Computed values

crystal  symmetry  system  theory  remark  total spin moment per cell [μ_B]  maximum atom-resolved spin moment [μ_B]
rock salt muriate of potash  No. 225  Se substituting for Cl, substituted fraction x = 1/16  DFT-r2SCAN  -  1  0.720
orthorhombic hafnium titanate (HfTiO₄)  No. 18  neutral Ti monovacancy, cell size N_atoms = 24  DFT-PBEsol  -  4  0.561
tetragonal WMoO₆  No. 99  neutral O monovacancy (next to 1 Mo), cell size N_atoms = 32  DFT-PBE  doubtful  0.444  0.094
trigonal HfSSe  No. 156  Bi substituting for Se, Bi doping level: 11.1%  MS2  doubtful  0.088  0.016
monoclinic barium metatitanate (BaTiO₃)  No. 6  neutral O monovacancy (next to 2 Ti), cell size N_atoms = 30  DFT-PBEsol  doubtful: the moment doesn't fit the electron count, so bands are partly filled on this k-mesh  1.328  0.183
orthorhombic caesium triiodide (CsI₃)  No. 62  Te substituting for I (4-fold site), substituted fraction x = 1/24  DFT-r2SCAN  -  1  0.251
HfSn4S7Se3  P1  P substituting for Se (site 1 of 3), 1 in 6  DFT-PBE  doubtful: the moment doesn't fit the electron count, so bands are partly filled on this k-mesh  0.873  0.301
α-trisilicon tetranitride  -  neutral N monovacancy (site 1 of 4), cell size N_atoms = 28  DFT-PBE  -  0.999  0.204
SmSI-type hafnium chloronitride  -  neutral Hf monovacancy, cell size N_atoms = 24  PBE+D3(BJ)  -  2  0.350
H4NF  P63mc  O substituting for F, 12.5% O  DFT (LDA)  -  1  0.466
Ge2SbAlTe5  P3m1  neutral F interstitial, 36-atom cell  rev-vdW-DF2  doubtful: the moment doesn't fit the electron count, so bands are partly filled on this k-mesh  0.604  0.047
Sn3GeO8  Pmmm  neutral Sn vacancy (site 2 of 3), 24-atom cell  r²SCAN+rVV10  -  3.998  0.528